Pt(111)/wz-AlN(0001)/Pt(111) heterostructure under short-circuit conditions, single-domain slab with 10 cation planes, fcc platinum strained to fit it, atomically abrupt interfaces, plane 1 at the tail end of the polarization vector | r2SCAN+rVV10 (remark: not checked against measurements; an electrode reconstructed) | average cation charge from Bader analysis in cation layer 1: 2.40 e | average cation charge from Bader analysis in cation layer 2: 2.40 e | average cation charge from Bader analysis in cation layer 3: 2.40 e | average cation charge from Bader analysis in cation layer 4: 2.40 e | average cation charge from Bader analysis in cation layer 5: 2.40 e | average cation charge from Bader analysis in cation layer 6: 2.40 e
a shorted capacitor of tetragonal (P4mm) PbTiO3 (001) between Pt(001) electrodes, 17 cation planes thick, ending in PbO, fcc Pt strained to fit the film, abrupt single-domain model, with Ca in place of all the outermost cations at its top interface, polarized toward the top interface, planes counted from the interface that the polarization points away from | r2SCAN+rVV10 (remark: not checked against measurements) | average cation charge from Bader analysis in cation layer 1: 1.39 e | average cation charge from Bader analysis in cation layer 2: 2.30 e | average cation charge from Bader analysis in cation layer 3: 1.44 e | average cation charge from Bader analysis in cation layer 4: 2.31 e | average cation charge from Bader analysis in cation layer 5: 1.44 e | average cation charge from Bader analysis in cation layer 6: 2.31 e
Pca2_1 Hf₀.₅Zr₀.₅O₂(111) ferroelectric capacitor with V(111) electrodes under short-circuit boundary conditions, 6 cation planes thick, ordered alloy, bcc V strained to fit the film, abrupt single-domain model, polarization counted from cubic fluorite, planes counted from the interface that the polarization points away from | r2SCAN+rVV10 (remark: not checked against measurements; an electrode reconstructed) | average cation charge from Bader analysis in cation layer 1: 2.49 e | average cation charge from Bader analysis in cation layer 2: 2.67 e | average cation charge from Bader analysis in cation layer 3: 2.67 e | average cation charge from Bader analysis in cation layer 4: 2.67 e | average cation charge from Bader analysis in cation layer 5: 2.67 e | average cation charge from Bader analysis in cation layer 6: 2.38 e
polar tetragonal (P4mm) BaTiO₃(001) slab between the (001) faces of two short-circuited gold electrodes, 16 cation planes thick, ending in TiO2 below and BaO above, fcc Au strained to fit the film, abrupt single-domain model, polarized toward the top interface, reached by spontaneous reversal from the opposite polarity, planes counted from the interface that the polarization points away from | r2SCAN+rVV10 (remark: not checked against measurements) | average cation charge from Bader analysis in cation layer 1: 2.24 e | average cation charge from Bader analysis in cation layer 2: 1.57 e | average cation charge from Bader analysis in cation layer 3: 2.29 e | average cation charge from Bader analysis in cation layer 4: 1.56 e | average cation charge from Bader analysis in cation layer 5: 2.30 e | average cation charge from Bader analysis in cation layer 6: 1.56 e
a shorted capacitor of tetragonal (P4mm) BaTiO3 (001) between Cr(001) electrodes, 17 cation planes thick, ending in BaO, bcc Cr strained to fit the film, abrupt single-domain model, polarity named as it started, planes counted from the interface that the polarization points away from | r2SCAN+rVV10 (remark: not checked against measurements; the film lost most of its polarization as it relaxed) | average cation charge from Bader analysis in cation layer 1: 1.44 e | average cation charge from Bader analysis in cation layer 2: 2.19 e | average cation charge from Bader analysis in cation layer 3: 1.56 e | average cation charge from Bader analysis in cation layer 4: 2.24 e | average cation charge from Bader analysis in cation layer 5: 1.56 e | average cation charge from Bader analysis in cation layer 6: 2.26 e
orthorhombic (Pca2_1) Hf₀.₅Zr₀.₅O₂(111) ferroelectric capacitor with Ru(0001) electrodes at zero bias, 4 cation planes thick, ordered alloy, hcp Ru strained to fit the film, abrupt single-domain model, polarization counted from cubic fluorite, planes counted from the interface that the polarization points away from | r2SCAN+rVV10 (remark: not checked against measurements) | average cation charge from Bader analysis in cation layer 1: 2.57 e | average cation charge from Bader analysis in cation layer 2: 2.67 e | average cation charge from Bader analysis in cation layer 3: 2.67 e | average cation charge from Bader analysis in cation layer 4: 2.51 e
polar tetragonal (P4mm) BaTiO₃(001) slab between the (001) faces of two short-circuited platinum electrodes, 17 cation planes thick, ending in BaO, at -2% biaxial strain, fcc Pt strained to fit the film, abrupt single-domain model, planes counted from the interface that the polarization points away from | r2SCAN+rVV10 (remark: not checked against measurements) | average cation charge from Bader analysis in cation layer 1: 1.51 e | average cation charge from Bader analysis in cation layer 2: 2.25 e | average cation charge from Bader analysis in cation layer 3: 1.56 e | average cation charge from Bader analysis in cation layer 4: 2.27 e | average cation charge from Bader analysis in cation layer 5: 1.56 e | average cation charge from Bader analysis in cation layer 6: 2.27 e
Au(111)/wz-GaN(0001)/Au(111) heterostructure under short-circuit conditions, single-domain slab with 8 cation planes, fcc gold strained to fit it, atomically abrupt interfaces, plane 1 at the tail end of the polarization vector | r2SCAN+rVV10 (remark: not checked against measurements) | average cation charge from Bader analysis in cation layer 1: 1.62 e | average cation charge from Bader analysis in cation layer 2: 1.62 e | average cation charge from Bader analysis in cation layer 3: 1.62 e | average cation charge from Bader analysis in cation layer 4: 1.62 e | average cation charge from Bader analysis in cation layer 5: 1.62 e | average cation charge from Bader analysis in cation layer 6: 1.62 e
short-circuited SrMoO₃/PbTiO₃/SrMoO₃ (001) capacitor with a tetragonal P4mm film and MoO₂-terminated electrodes, 17 cation planes thick, ending in PbO, cubic perovskite SrMoO3 strained to fit the film, abrupt single-domain model, planes counted from the interface that the polarization points away from | r2SCAN+rVV10 (remark: not checked against measurements) | average cation charge from Bader analysis in cation layer 1: 1.44 e | average cation charge from Bader analysis in cation layer 2: 2.30 e | average cation charge from Bader analysis in cation layer 3: 1.43 e | average cation charge from Bader analysis in cation layer 4: 2.30 e | average cation charge from Bader analysis in cation layer 5: 1.43 e | average cation charge from Bader analysis in cation layer 6: 2.30 e
orthorhombic (Pca2_1) ZrO₂(001) ferroelectric capacitor with Pt(111) electrodes at zero bias, 8 cation planes thick, fcc Pt strained to fit the film, abrupt single-domain model, polarization counted from cubic fluorite, planes counted from the interface that the polarization points away from | r2SCAN+rVV10 (remark: not checked against measurements; the electrode is strained by up to 5.3%; an electrode reconstructed) | average cation charge from Bader analysis in cation layer 1: 2.63 e | average cation charge from Bader analysis in cation layer 2: 2.68 e | average cation charge from Bader analysis in cation layer 3: 2.68 e | average cation charge from Bader analysis in cation layer 4: 2.68 e | average cation charge from Bader analysis in cation layer 5: 2.68 e | average cation charge from Bader analysis in cation layer 6: 2.68 e
orthorhombic (Pca2_1) Hf₀.₅Zr₀.₅O₂(001) ferroelectric capacitor with Mo(110) electrodes at zero bias, 8 cation planes thick, ordered alloy, bcc Mo strained to fit the film, abrupt single-domain model, polarization counted from cubic fluorite, polarized from bottom to top, with one O vacancy between cation planes 2 and 3 from the bottom, on a site that is fourfold in the bulk, one per 79 Å², neutral cell, planes counted from the interface that the polarization points away from | r2SCAN+rVV10 (remark: not checked against measurements) | average cation charge from Bader analysis in cation layer 1: 2.44 e | average cation charge from Bader analysis in cation layer 2: 2.56 e | average cation charge from Bader analysis in cation layer 3: 2.59 e | average cation charge from Bader analysis in cation layer 4: 2.67 e | average cation charge from Bader analysis in cation layer 5: 2.67 e | average cation charge from Bader analysis in cation layer 6: 2.67 e
a shorted capacitor of polar (Pca21) Hf0.5Zr0.5O2 (001) between W(110) electrodes, 8 cation planes thick, ordered alloy, bcc W strained to fit the film, abrupt single-domain model, polarization counted from cubic fluorite, with Ta in place of all the outermost cations and 1/2 O added for each outermost cation at its top interface, polarized toward the top interface, planes counted from the interface that the polarization points away from | r2SCAN+rVV10 (remark: not checked against measurements) | average cation charge from Bader analysis in cation layer 1: 2.43 e | average cation charge from Bader analysis in cation layer 2: 2.67 e | average cation charge from Bader analysis in cation layer 3: 2.67 e | average cation charge from Bader analysis in cation layer 4: 2.67 e | average cation charge from Bader analysis in cation layer 5: 2.67 e | average cation charge from Bader analysis in cation layer 6: 2.67 e
ferroelectric Pca2_1 Hf₀.₅Zr₀.₅O₂(001) film sandwiched between Ti-terminated TiN(111) electrodes under short-circuit conditions, 8 cation planes thick, ordered alloy, rock-salt TiN strained to fit the film, abrupt single-domain model, polarization counted from cubic fluorite, polarized from bottom to top, with one O vacancy between cation planes 7 and 8 from the bottom, on a site that is threefold in the bulk, one per 79 Å², neutral cell, planes counted from the interface that the polarization points away from | r2SCAN+rVV10 (remark: not checked against measurements; the film became distorted at an interface) | average cation charge from Bader analysis in cation layer 1: 2.19 e | average cation charge from Bader analysis in cation layer 2: 2.67 e | average cation charge from Bader analysis in cation layer 3: 2.67 e | average cation charge from Bader analysis in cation layer 4: 2.67 e | average cation charge from Bader analysis in cation layer 5: 2.67 e | average cation charge from Bader analysis in cation layer 6: 2.64 e
ferroelectric Pca2_1 HfO₂(001) film sandwiched between C-terminated TaC(111) electrodes under short-circuit conditions, 8 cation planes thick, rock-salt TaC strained to fit the film, single domain, polarization counted from cubic fluorite, planes counted from the interface that the polarization points away from | r2SCAN+rVV10 (remark: not checked against measurements; an electrode reconstructed; an interface reacted) | average cation charge from Bader analysis in cation layer 1: 2.56 e | average cation charge from Bader analysis in cation layer 2: 2.65 e | average cation charge from Bader analysis in cation layer 3: 2.65 e | average cation charge from Bader analysis in cation layer 4: 2.65 e | average cation charge from Bader analysis in cation layer 5: 2.66 e | average cation charge from Bader analysis in cation layer 6: 2.65 e
shorted capacitor of wurtzite Al0.67Sc0.33N (0001) on Ti-ended TiN(111) and under Al(111), 8 cation planes thick, ordered alloy with zigzag chains of the rarer cation, rock-salt TiN and fcc Al strained to fit the film, abrupt single-domain model, polarized toward the top interface, planes counted from the interface that the polarization points away from | r2SCAN+rVV10 (remark: not checked against measurements; the bottom electrode is strained by up to 5.6%) | average cation charge from Bader analysis in cation layer 1: 2.14 e | average cation charge from Bader analysis in cation layer 2: 2.23 e | average cation charge from Bader analysis in cation layer 3: 2.23 e | average cation charge from Bader analysis in cation layer 4: 2.23 e | average cation charge from Bader analysis in cation layer 5: 2.23 e | average cation charge from Bader analysis in cation layer 6: 2.23 e
a shorted capacitor of polar (Pca21) Hf0.5Zr0.5O2 (001) between Pd(111) electrodes, 8 cation planes thick, ordered alloy, fcc Pd strained to fit the film, abrupt single-domain model, polarization counted from cubic fluorite, planes counted from the interface that the polarization points away from | r2SCAN+rVV10 (remark: not checked against measurements; the electrode is strained by up to 5.4%) | average cation charge from Bader analysis in cation layer 1: 2.59 e | average cation charge from Bader analysis in cation layer 2: 2.67 e | average cation charge from Bader analysis in cation layer 3: 2.67 e | average cation charge from Bader analysis in cation layer 4: 2.67 e | average cation charge from Bader analysis in cation layer 5: 2.67 e | average cation charge from Bader analysis in cation layer 6: 2.67 e
a shorted capacitor of wurtzite AlN (0001) between V-ended VN(111) electrodes, 8 cation planes thick, rock-salt VN strained to fit the film, abrupt single-domain model, planes counted from the interface that the polarization points away from | r2SCAN+rVV10 (remark: not checked against measurements; the electrode is strained by up to 5.6%; an electrode reconstructed) | average cation charge from Bader analysis in cation layer 1: 2.38 e | average cation charge from Bader analysis in cation layer 2: 2.40 e | average cation charge from Bader analysis in cation layer 3: 2.40 e | average cation charge from Bader analysis in cation layer 4: 2.40 e | average cation charge from Bader analysis in cation layer 5: 2.40 e | average cation charge from Bader analysis in cation layer 6: 2.40 e
Mo(110)/wz-GaN(0001)/Mo(110) heterostructure under short-circuit conditions, 8 cation planes thick, bcc Mo strained to fit the film, abrupt single-domain model, planes counted from the interface that the polarization points away from | r2SCAN+rVV10 (remark: not checked against measurements) | average cation charge from Bader analysis in cation layer 1: 1.57 e | average cation charge from Bader analysis in cation layer 2: 1.62 e | average cation charge from Bader analysis in cation layer 3: 1.62 e | average cation charge from Bader analysis in cation layer 4: 1.62 e | average cation charge from Bader analysis in cation layer 5: 1.62 e | average cation charge from Bader analysis in cation layer 6: 1.62 e
shorted MIM structure with TiN(001) plates and a (001)-oriented P4mm BaTiO₃ insulator, 16 cation planes thick, ending in TiO2 below and BaO above, rock-salt TiN strained to fit the film, abrupt single-domain model, polarized away from the top interface, planes counted from the interface that the polarization points away from | r2SCAN+rVV10 (remark: not checked against measurements; the electrode is strained by up to 6.1%) | average cation charge from Bader analysis in cation layer 1: 1.50 e | average cation charge from Bader analysis in cation layer 2: 2.18 e | average cation charge from Bader analysis in cation layer 3: 1.56 e | average cation charge from Bader analysis in cation layer 4: 2.24 e | average cation charge from Bader analysis in cation layer 5: 1.56 e | average cation charge from Bader analysis in cation layer 6: 2.26 e
orthorhombic (Pca2_1) Hf₀.₅Zr₀.₅O₂(001) ferroelectric capacitor with Nb(110) electrodes at zero bias, 8 cation planes thick, ordered alloy, bcc Nb strained to fit the film, abrupt single-domain model, polarization counted from cubic fluorite, planes counted from the interface that the polarization points away from | r2SCAN+rVV10 (remark: not checked against measurements) | average cation charge from Bader analysis in cation layer 1: 2.35 e | average cation charge from Bader analysis in cation layer 2: 2.67 e | average cation charge from Bader analysis in cation layer 3: 2.67 e | average cation charge from Bader analysis in cation layer 4: 2.67 e | average cation charge from Bader analysis in cation layer 5: 2.67 e | average cation charge from Bader analysis in cation layer 6: 2.67 e
a shorted capacitor of wurtzite Al0.67Sc0.33N (0001) between Si-ended CoSi2(111) electrodes, 8 cation planes thick, ordered alloy with zigzag chains of the rarer cation, fluorite-type CoSi2 strained to fit the film, abrupt single-domain model, polarized from bottom to top, with one N moved from the film's outermost layer into the electrode at the top interface, one per 83 Å², neutral cell, planes counted from the interface that the polarization points away from | r2SCAN+rVV10 (remark: not checked against measurements; an electrode reconstructed) | average cation charge from Bader analysis in cation layer 1: 2.21 e | average cation charge from Bader analysis in cation layer 2: 2.23 e | average cation charge from Bader analysis in cation layer 3: 2.23 e | average cation charge from Bader analysis in cation layer 4: 2.23 e | average cation charge from Bader analysis in cation layer 5: 2.23 e | average cation charge from Bader analysis in cation layer 6: 2.23 e
polar tetragonal (P4mm) BaTiO₃(001) slab between the (001) faces of two short-circuited aluminum electrodes, 16 cation planes thick, ending in TiO2 below and BaO above, fcc Al strained to fit the film, abrupt single-domain model, polarized away from the top interface, planes counted from the interface that the polarization points away from | r2SCAN+rVV10 (remark: not checked against measurements; an electrode reconstructed) | average cation charge from Bader analysis in cation layer 1: 1.48 e | average cation charge from Bader analysis in cation layer 2: 2.22 e | average cation charge from Bader analysis in cation layer 3: 1.56 e | average cation charge from Bader analysis in cation layer 4: 2.26 e | average cation charge from Bader analysis in cation layer 5: 1.56 e | average cation charge from Bader analysis in cation layer 6: 2.27 e
capacitor at V = 0 (film: wurtzite Al₀.₆₇Sc₀.₃₃N (0001), both electrodes: VN (111) with V termination), single-domain ordered alloy film of 8 cation planes, less abundant cation in zigzag chains, atomically sharp contacts to rock-salt VN strained to the film, first plane at the interface P points away from | r2SCAN+rVV10 (remark: not checked against measurements; an electrode reconstructed) | average cation charge from Bader analysis in cation layer 1: 2.16 e | average cation charge from Bader analysis in cation layer 2: 2.23 e | average cation charge from Bader analysis in cation layer 3: 2.23 e | average cation charge from Bader analysis in cation layer 4: 2.23 e | average cation charge from Bader analysis in cation layer 5: 2.23 e | average cation charge from Bader analysis in cation layer 6: 2.23 e
a shorted capacitor of polar (Pca21) ZrO2 (001) between Mo(110) electrodes, 4 cation planes thick, bcc Mo strained to fit the film, abrupt single-domain model, polarization counted from cubic fluorite, polarity named as it started, planes counted from the interface that the polarization points away from | r2SCAN+rVV10 (remark: not checked against measurements; the film didn't stay uniform, so its phase and any polarization are only the starting ones) | average cation charge from Bader analysis in cation layer 1: 2.44 e | average cation charge from Bader analysis in cation layer 2: 2.68 e | average cation charge from Bader analysis in cation layer 3: 2.67 e | average cation charge from Bader analysis in cation layer 4: 2.29 e
Al(111)/wz-Al₀.₆₇Sc₀.₃₃N(0001)/Al(111) heterostructure under short-circuit conditions, t = 8 cation layers, ordered zigzag chains of minority cations, fcc Al strained to film, monodomain, abrupt interfaces, layers numbered along +P | r2SCAN+rVV10 (remark: not checked against measurements; an electrode reconstructed) | average cation charge from Bader analysis in cation layer 1: 2.22 e | average cation charge from Bader analysis in cation layer 2: 2.23 e | average cation charge from Bader analysis in cation layer 3: 2.22 e | average cation charge from Bader analysis in cation layer 4: 2.23 e | average cation charge from Bader analysis in cation layer 5: 2.23 e | average cation charge from Bader analysis in cation layer 6: 2.23 e
capacitor at V = 0 (film: wurtzite Al₀.₇₅Sc₀.₂₅N (0001), both electrodes: TaC (111) with C termination), single-domain ordered alloy film of 8 cation planes, less abundant cation in zigzag chains, atomically sharp contacts to rock-salt TaC strained to the film, first plane at the interface P points away from | r2SCAN+rVV10 (remark: not checked against measurements) | average cation charge from Bader analysis in cation layer 1: 2.23 e | average cation charge from Bader analysis in cation layer 2: 2.25 e | average cation charge from Bader analysis in cation layer 3: 2.26 e | average cation charge from Bader analysis in cation layer 4: 2.26 e | average cation charge from Bader analysis in cation layer 5: 2.26 e | average cation charge from Bader analysis in cation layer 6: 2.26 e
orthorhombic (Pca2_1) HfO₂(001) ferroelectric capacitor with W(110) electrodes at zero bias, 8 cation planes thick, bcc W strained to fit the film, abrupt single-domain model, polarization counted from cubic fluorite, planes counted from the interface that the polarization points away from | r2SCAN+rVV10 (remark: not checked against measurements) | average cation charge from Bader analysis in cation layer 1: 2.44 e | average cation charge from Bader analysis in cation layer 2: 2.65 e | average cation charge from Bader analysis in cation layer 3: 2.65 e | average cation charge from Bader analysis in cation layer 4: 2.65 e | average cation charge from Bader analysis in cation layer 5: 2.66 e | average cation charge from Bader analysis in cation layer 6: 2.66 e
Pt(111)/wz-Al₀.₆₇Sc₀.₃₃N(0001)/Pt(111) heterostructure under short-circuit conditions, t = 8 cation layers, ordered zigzag chains of minority cations, fcc Pt strained to film, monodomain, abrupt interfaces, layers numbered along +P | r2SCAN+rVV10 (remark: not checked against measurements) | average cation charge from Bader analysis in cation layer 1: 2.23 e | average cation charge from Bader analysis in cation layer 2: 2.23 e | average cation charge from Bader analysis in cation layer 3: 2.22 e | average cation charge from Bader analysis in cation layer 4: 2.23 e | average cation charge from Bader analysis in cation layer 5: 2.23 e | average cation charge from Bader analysis in cation layer 6: 2.23 e
polar tetragonal (P4mm) PbZr₀.₅Ti₀.₅O₃(001) slab between the (001) faces of two short-circuited silver electrodes, 17 cation planes thick, ending in PbO, ordered alloy, fcc Ag strained to fit the film, single domain, planes counted from the interface that the polarization points away from | r2SCAN+rVV10 (remark: not checked against measurements; an interface reacted) | average cation charge from Bader analysis in cation layer 1: 1.30 e | average cation charge from Bader analysis in cation layer 2: 2.44 e | average cation charge from Bader analysis in cation layer 3: 1.40 e | average cation charge from Bader analysis in cation layer 4: 2.46 e | average cation charge from Bader analysis in cation layer 5: 1.40 e | average cation charge from Bader analysis in cation layer 6: 2.46 e
a shorted capacitor of polar (Pca21) HfO2 (111) between Si-ended NiSi2(111) electrodes, 6 cation planes thick, fluorite-type NiSi2 strained to fit the film, abrupt single-domain model, polarization counted from cubic fluorite, planes counted from the interface that the polarization points away from | r2SCAN+rVV10 (remark: not checked against measurements; the electrode is strained by up to 6.5%) | average cation charge from Bader analysis in cation layer 1: 2.58 e | average cation charge from Bader analysis in cation layer 2: 2.66 e | average cation charge from Bader analysis in cation layer 3: 2.66 e | average cation charge from Bader analysis in cation layer 4: 2.66 e | average cation charge from Bader analysis in cation layer 5: 2.66 e | average cation charge from Bader analysis in cation layer 6: 2.51 e
short-circuited SrRuO₃/PbTiO₃/SrRuO₃ (001) capacitor with a tetragonal P4mm film and RuO₂-terminated electrodes, 25 cation planes thick, ending in PbO, cubic perovskite SrRuO3 strained to fit the film, abrupt single-domain model, planes counted from the interface that the polarization points away from | r2SCAN+rVV10 (remark: not checked against measurements) | average cation charge from Bader analysis in cation layer 1: 1.46 e | average cation charge from Bader analysis in cation layer 2: 2.30 e | average cation charge from Bader analysis in cation layer 3: 1.43 e | average cation charge from Bader analysis in cation layer 4: 2.30 e | average cation charge from Bader analysis in cation layer 5: 1.43 e | average cation charge from Bader analysis in cation layer 6: 2.30 e
a shorted capacitor of polar (Pca21) ZrO2 (111) between Ru(0001) electrodes, 6 cation planes thick, hcp Ru strained to fit the film, abrupt single-domain model, polarization counted from cubic fluorite, polarized from bottom to top, with one O vacancy in the outermost layer at the bottom interface, one per 46 Å², neutral cell, planes counted from the interface that the polarization points away from | r2SCAN+rVV10 (remark: not checked against measurements) | average cation charge from Bader analysis in cation layer 1: 2.50 e | average cation charge from Bader analysis in cation layer 2: 2.68 e | average cation charge from Bader analysis in cation layer 3: 2.68 e | average cation charge from Bader analysis in cation layer 4: 2.68 e | average cation charge from Bader analysis in cation layer 5: 2.68 e | average cation charge from Bader analysis in cation layer 6: 2.52 e